Compound  Symmetry  Method  Remark  Result
P4/mmm FePt(101) contact on P21/c ZrO2(110)  -  r2SCAN+rVV10 with HSE06 band edges  this method failed a lab check: a barrier's change between two metals on one substrate  Schottky barrier to the conduction band 1.88 eV; Schottky barrier to the valence band 3.32 eV
Fm-3m Pt(100) contact on P-421m AgYTe2(001)  -  r2SCAN+rVV10 with HSE06 band edges  this method failed a lab check: a barrier's change between two metals on one substrate  Schottky barrier to the conduction band 0.543 eV; Schottky barrier to the valence band 0.894 eV
P-4m2 HgCdTe2(112) [zincblende (110)]/Pnma Rb2ZnCl4(010)  -  r2SCAN+rVV10 with HSE06 band edges  -  hole barrier from HgCdTe2 into Rb2ZnCl4 2.81 eV; electron barrier from Rb2ZnCl4 into HgCdTe2 -2.72 eV
MoSeS on HfSeS  -  r2SCAN+rVV10 with HSE06 band edges  -  electron barrier from HfSeS into MoSeS 0.366 eV
Fe5Ni  Cmmm  r²SCAN  -  net magnetic moment μ 2.44 μB per atom
Pb2Y2O7  Fd-3m  r²SCAN  -  cell volume per atom 13.8 Å^3/atom
Cmcm ScSi(111)/Fm-3m PbS(100) junction  -  r2SCAN+rVV10  this method failed a lab check: work of separation  work of separation per unit area 1.03 J m⁻²
P-4m2 HgCdTe2(100) [zincblende (110)]/P-4m2 InGaP2(112) [zincblende (110)] junction  -  r2SCAN+rVV10  -  work of separation per unit area 0.563 J m⁻²; shortest nearest-neighbor distance across the interface 2.46 Å; interface dipole potential -0.0885 eV
GdCuAs2  P4/nmm  r²SCAN  -  computed VBM–CBM gap 0.00 eV
(0001) Lu5Ge3 surface  P63/mcm  r²SCAN  -  γ_surf 1.33 J m⁻²
Cu(111) on InTaO4(010) (wolframite structure)  -  r2SCAN+rVV10  -  metal–substrate distance 1.87 Å
P63/mmc TaS2(0001)/P63mc CdSe(0001)A junction  -  r2SCAN+rVV10  -  shortest nearest-neighbor distance across the interface 2.98 Å; interface dipole potential 0.495 eV
Imm2 Cu2SnTe3(010)/P63mc InN(11-20) junction  -  r2SCAN+rVV10  -  shortest nearest-neighbor distance across the interface 1.90 Å; interface dipole potential -0.0644 eV
(001) La3AlGe surface  Fmmm  r²SCAN  -  γ_surf 0.92 J m⁻²
Pm-3m VRh3(100)/Pnma SrV2O6(001) junction  -  r2SCAN+rVV10  this method failed a lab check: work of separation  work of separation per unit area 2.31 J m⁻²
I41/amd YSi2(103)/P4/nmm LaCuOSe(101) junction, coincidence cell 2  -  r2SCAN+rVV10  -  shortest nearest-neighbor distance across the interface 2.26 Å; interface dipole potential 0.329 eV
Fd-3m LuRh2(110) on Pm-3m HoMg(110)  -  r2SCAN+rVV10  -  work of separation per unit area 3.57 J m⁻²; shortest nearest-neighbor distance across the interface 2.51 Å; work function difference (LuRh2 minus HoMg) 0.508 eV
Pnma SrSnO3(101)/Pm-3m SrTiO3(100) junction, coincidence cell 3  -  r2SCAN+rVV10  -  work of separation per unit area 2.98 J m⁻²; shortest nearest-neighbor distance across the interface 1.95 Å; interface dipole potential -2.63 eV
Imma Zn2SnO4(101) [spinel (111)]/I41/amd TaBO4(100)  -  r2SCAN+rVV10 with HSE06 band edges  -  hole barrier from Zn2SnO4 into TaBO4 1.57 eV; electron barrier from TaBO4 into Zn2SnO4 -0.909 eV
Fm-3m KBr(100) on P42/mnm SnO2(110)  -  r2SCAN+rVV10  -  work of separation per unit area 0.539 J m⁻²; shortest nearest-neighbor distance across the interface 2.56 Å; interface dipole potential -2.16 eV
Fm-3m Pd(100) contact on Fm-3m SrO(100)  -  r2SCAN+rVV10 with HSE06 band edges  this method failed a lab check: a barrier's change between two metals on one substrate  Schottky barrier to the conduction band 2.45 eV; Schottky barrier to the valence band 2.32 eV
interface of GaAs0.25P0.75 with In0.0625Al0.9375P, coherently strained to (001)-oriented AlP0.75Sb0.25  -  HSE06 + spin-orbit coupling  -  electron barrier from GaAs0.25P0.75 into In0.0625Al0.9375P -0.408 eV; hole barrier from GaAs0.25P0.75 into In0.0625Al0.9375P 0.668 eV; computed band gap Eg of GaAs0.25P0.75 1.68 eV; computed band gap Eg of In0.0625Al0.9375P 1.94 eV
2D heterostructure WSe2/HgI2  -  r2SCAN+rVV10 with HSE06 band edges  this method failed a lab check: barrier for holes  hole barrier from HgI2 into WSe2 -1.19 eV
Fm-3m Al(100)/P42/mbc PdSe(001) junction  -  r2SCAN+rVV10  this method failed a lab check: work of separation  work of separation per unit area 2.12 J m⁻²
Pnnm PtO2(100)/P-4m2 InGaP2(112) [zincblende (110)] junction  -  r2SCAN+rVV10  -  work of separation per unit area 2.78 J m⁻²; shortest nearest-neighbor distance across the interface 1.61 Å; interface dipole potential 1.87 eV
I41/amd Sn(110) contact on Pm-3m KZnF3(100)  -  r2SCAN+rVV10 with HSE06 band edges  this method failed a lab check: a barrier's change between two metals on one substrate  Schottky barrier to the conduction band 2.99 eV; Schottky barrier to the valence band 3.38 eV
Fm-3m Pt(111) on R-3m PtCoO2(0001)  -  r2SCAN+rVV10  -  work of separation per unit area 5.30 J m⁻²; shortest nearest-neighbor distance across the interface 2.78 Å; work function difference (Pt minus PtCoO2) 0.537 eV
P42/mcm AgTaF6(001) on I4/mcm Ba3SiO5(001)  -  r2SCAN+rVV10 with HSE06 band edges  -  hole barrier from AgTaF6 into Ba3SiO5 -3.45 eV; electron barrier from Ba3SiO5 into AgTaF6 -3.19 eV
2D heterostructure ZrS2/InSe  -  HSE06 with r2SCAN's spin-orbit shift  -  computed band gap Eg of InSe 2.39 eV; computed band gap Eg of ZrS2 1.98 eV
Cmcm CaPtO3(010) on P-6m2 GaSe(0001)  -  r2SCAN+rVV10  -  work of separation per unit area 0.556 J m⁻²; shortest nearest-neighbor distance across the interface 3.13 Å; interface dipole potential -1.85 eV
I-42d CuBSe2(101) on F-43m GaN(110)  -  r2SCAN+rVV10  -  work of separation per unit area 0.978 J m⁻²; shortest nearest-neighbor distance across the interface 1.93 Å; interface dipole potential 0.211 eV
interface of In0.25Ga0.75As0.5625P0.4375 with Al0.1875Ga0.8125As, coherently strained to (001)-oriented GaAs  -  HSE06 + spin-orbit coupling  -  electron barrier from In0.25Ga0.75As0.5625P0.4375 into Al0.1875Ga0.8125As 0.109 eV; hole barrier from In0.25Ga0.75As0.5625P0.4375 into Al0.1875Ga0.8125As -0.0456 eV; computed band gap Eg of In0.25Ga0.75As0.5625P0.4375 1.47 eV; computed band gap Eg of Al0.1875Ga0.8125As 1.53 eV